First-principles data

Crystal; Space group; Case; Functional; Remark; Result
Si substituting for Sc at the coincidence interface of Al3Sc(111) with two sheets of graphene; -; interfacial area of 0.87 nm² per solute, 3:16 surface-cell matching, rotated 30°, strains of 1.8% and 1.8% applied to the graphene; RPBE+D4; "the same calculation in r2SCAN missed its lab check; an idealized interface, with no sites tried inside the graphene"; Rice-Wang change in the work of separation per solute atom (negative if embrittling) (solute on the Al3Sc fracture surface) -0.25 eV
carbon-doped oxide (SiCOH) with two CH3 for every three Si (amorphous Si27C18O45H54 model); -; reaction Si-O + NH3 → Si-NH2 + H-O of one molecule with one Si-O bond, for one 1.64 Å Si–O bond selected for low transition-state energy, attacked Si coordinated by 3 O and 1 C, leaving O by 2 Si, Si–O–Si angle 130°; transition-state theory on r²SCAN+rVV10; "not checked against measurements; the glass is a bond-switching model; no tunnelling or back reaction"; log10 of the prefactor in s⁻¹ (including the zero-point term, 900 °C) 11.5
Pca2₁ Hf0.5Zr0.5O2 with 6.25% La on cation sites, compensated by vacancies on 1.56% of O sites; -; uniform switching through the tetragonal structure, (111) film, ε_biax = -1%, one quasirandom Hf15Zr15La2O63 cell; r²SCAN+rVV10; the tetragonal structure is distorted; "mean travel of the anions relative to the cations 0.532 Å; effective charge of an anion over its travel -1.96 e"
clean CoSi2(111) with the surface stacking sequence Si/Co/Si; -; "W atom (in Cl2W; bonded to 2 Cl, and to 4 Si and 3 Co of the surface) of reacted WCl5 (split into Cl2W (on Co and Si), 2 × Cl (on Si) and Cl (on Co and Si)), surface coverage 0.91 nm⁻²"; PBEsol ΔSCF on r²SCAN+rVV10 geometries; "its lab check passed, but had no case like this; its calibration, in a metal, may not carry over; other products may be lower; less sure for a transition metal in a compound"; core-level W 4f7/2 binding energy (from the Fermi level, calibrated to one measured line) 31.38 eV
borosilicate glass with an atomic ratio B:Si = 4:15 (modeled as Si30B8O72); -; reaction B-O + H2O → B-OH + H-O of one molecule with one B-O bond, local environment of one typical 1.37 Å bond: 3 O around the attacked B, 1 B and 1 Si around the departing O, with a 130° bond angle at the latter; transition-state theory on r²SCAN+rVV10; "not checked against measurements; the glass is a bond-switching model; other bonds change too; no tunnelling or back reaction"; "log10 of the prefactor in s⁻¹ (including the zero-point term, 25 °C) 14.7; log10 of the rate constant in s⁻¹ (once the molecule is beside the bond, 400 °C) 3.5; log10 of the rate per bond in s⁻¹ (in equilibrium with the gas at 1 bar, 400 °C) -1.2; log10 of the prefactor in s⁻¹ (including the zero-point term, 400 °C) 13.6; log10 of the rate constant in s⁻¹ (once the molecule is beside the bond, 900 °C) 7.4; log10 of the rate per bond in s⁻¹ (in equilibrium with the gas at 1 bar, 900 °C) 1.4"
amorphous InGaZnO4 of low density (5.24 g/cm³); -; "Zn atom (bonded to 3 O; to 4 O without the defect; 2.53 Å from the defect) at an O vacancy (charge +2; the missing O was bonded to 1 In and 3 Zn; nearest metals In at 2.2 Å, Zn at 2.3 Å, Zn at 2.4 Å, Zn at 2.5 Å and Ga at 3.6 Å)"; LAK on r²SCAN geometries; "such values missed their lab check; a learned potential made the glass; includes a lasting rearrangement of the glass"; quadrupole coupling C_Q of ⁶⁷Zn 50.8 MHz
Cu2O(100) with 5.6 bridging OH per nm² (a model of copper's native oxide); -; "tricarbonyl(trimethylenemethane)ruthenium adsorbed on a full inhibitor layer of bis(dimethylamino)dimethylsilane (bound by SiMe2(NMe2)2 + H* → SiC4H12N* + C2H7N; 1.4 per nm²), 1.43 nm² cell, gas at 10 Pa"; transition-state theory on r²SCAN+rVV10; "not checked against measurements; with estimated vibrations"; log10 of the equilibrium fractional coverage by the intact molecule, ignoring reactions (250 °C) -7.6
tetragonal (P42/nmc) ZrO2 with Lu on 6.25% of the cation sites and compensating vacancies on 1.56% of the O sites; -; clamped to the polar phase's (001) plane at -2% biaxial strain, in its own lowest orientation, one quasi-random Zr30Lu2O63 cell; r²SCAN+rVV10; this method missed its lab check; "mean static permittivity (at fixed strain) 34.6; static permittivity normal to the film (at fixed strain, with its fourfold axis in the film's plane) 44.1; lowest principal static permittivity (at fixed strain) 20.3; middle principal static permittivity (at fixed strain) 38.5; highest principal static permittivity (at fixed strain) 44.9"
bare WC(0001), ending in W; -; full inhibitor layer of aniline (bound by aniline → C6H6N* + ½ H2), grafting density 3.4 molecules/nm², 0.88 nm² simulation cell; rev-vdW-DF2//r²SCAN+rVV10; "r2SCAN+rVV10 missed its lab check on layers' densities and losses; another form of the layer is likelier"; "mean reaction energy per molecule -1.41 eV; reaction energy of putting back the most weakly held molecule -0.99 eV"
single Re-for-Mo substitution in a freestanding 2H-MoS2 monolayer strained in plane to εxx = εyy = +4%; -; -; rev-vdW-DF2; "depends on the cell's size; such values missed their lab check"; "transition level above valence band (+1/0) 0.45 eV; transition level below conduction band (+1/0) 0.45 eV; transition level relative to the vacuum level (+1/0) -5.49 eV"
a shorted capacitor of polar (Pca21) HfO2 (001) between Rh(111) electrodes; -; 8 cation planes thick, fcc Rh strained to fit the film, abrupt single-domain model, polarization counted from cubic fluorite; r²SCAN+rVV10; "not checked against measurements; the electrode is strained by up to 5.8%"; out-of-plane electric field in the film (negative if it opposes the polarization) 2.3 MV/cm
hexagonal SiC; P63mc; 4H, (0001)[1-100] shear, all other stress components relaxed; r2SCAN; this method missed its lab check; "ideal shear strength (first peak of the true stress) 34.4 GPa; ratio of the ideal strength to the shear modulus 0.199"
SnF4(001); -; reaction Sn* + 4 F* + NH3(g) → Sn vacancy + SnF4(NH3)(g) at a top Sn atom (originally bonded to 6 F), cell area 1.65 nm²; ωB97M-V//r²SCAN+rVV10; not checked against measurements; overall reaction energy per atom removed 3.01 eV
TaHI4(a) → TaI4(a) + H(a) on the Al-terminated (110) face of Al3Ta; -; -; optB88-vdW//rev-vdW-DF2; the same calculation in rev-vdW-DF2 missed its lab check; activation barrier from the adsorbed reactant 0.50 eV
Si0.5Ge0.5(100)-(2×1), with one Cl on each dimer atom; -; "etch step (*Si)SiCl3 + Cl(g) → *Si• + SiCl4(g) (Cl• breaking the last Si-Si back bond; once the site has reacted with 2 Cl2), 1.22 nm² cell"; rev-vdW-DF2//r²SCAN+rVV10; "r2SCAN+rVV10 missed its lab check on barriers; includes the strain of a crowded layer; one random arrangement of the alloy; semilocal DFT tends to lower or remove radicals' barriers; without the halogen atom's spin-orbit coupling"; transition-state energy (relative to the separated reactants) -0.12 eV
β-Ga2O3; C2/m; S on O's site next to a vacancy of O, charge +2, on the O site with 4 Ga at 1.87 to 2.07 Å and the O site with 3 Ga at 1.84 to 1.94 Å; r2SCAN; -; "Bader charge of Ga (one atom 1.8 Å from the defect's centre) 1.81 e; Bader charge of O (one atom 2.4 Å from the defect's centre) -1.30 e; Bader charge of O (one atom 2.7 Å from the defect's centre) -1.30 e; Bader charge of Ga (one atom 2.7 Å from the defect's centre) 1.95 e; Bader charge of O (one atom 2.8 Å from the defect's centre) -1.26 e; Bader charge of Ga (one atom 2.8 Å from the defect's centre) 1.89 e"